DFT results

Compound & System & Method & Remark & Result \\
\hline
amorphous SiO2 with 4.1 OH per nm² & MoO2Cl2 adsorbed on a full inhibitor layer of 1,3-diisopropylimidazol-2-ylidene (bound by IiPr + H* → C9H17N2*; 0.7 per nm²), 1.45 nm² cell & transition-state theory on ωB97M-V//r2SCAN+rVV10 & not checked against measurements; one patch of a glass that a learned potential made; the slab has a lower form; with estimated vibrations & Arrhenius activation energy of molecular desorption (400 °C) 1.59 eV; log10 of the rate constant of molecular desorption in s⁻¹ (250 °C) 2.0; log10 of the rate constant of molecular desorption in s⁻¹ (400 °C) 5.4; log10 of the rate constant of molecular desorption in s⁻¹ (550 °C) 7.6 \\
a-Si$_{3}$N$_{4}$ slab terminated by NH$_{2}$ (4.3 nm⁻²) and NH (4.3 nm⁻²) & RuO4 adsorbed on a full inhibitor layer of benzotriazole (bound by benzotriazole + NH2* → C6H4N3* + NH3; 3.4 per nm²), less one molecule per cell,, surface cell area 1.16 nm² & transition-state theory on r2SCAN+rVV10 & not checked against measurements; one patch of a glass that a learned potential made; the slab has a lower form; with estimated vibrations & Arrhenius activation energy of molecular desorption (250 °C) 0.58 eV; log10 of the prefactor of molecular desorption in s⁻¹ (250 °C) 15.4; log10 of the rate constant of molecular desorption in s⁻¹ (150 °C) 8.4; log10 of the rate constant of molecular desorption in s⁻¹ (250 °C) 9.8; log10 of the rate constant of molecular desorption in s⁻¹ (350 °C) 10.7 \\